With r2SCAN+rVV10, we obtain for H2O adsorbed on a full inhibitor layer of trimethoxy(phenyl)silane (bound by SiPh(OMe)3 → SiC9H13O3* + ½ H2; 1.3 per nm²) on clean (110) surface of tungsten (simulation cell cross-section 1.48 nm²) (remark: includes a rearrangement of the surface; some of the layer's molecules broke further as it was packed) a d_min(O_molecule–W_surface) of 2.30 Å, a d_min(H_molecule–O_surface) of 1.85 Å and a net Bader charge on the adsorbed molecule of 0.00 e.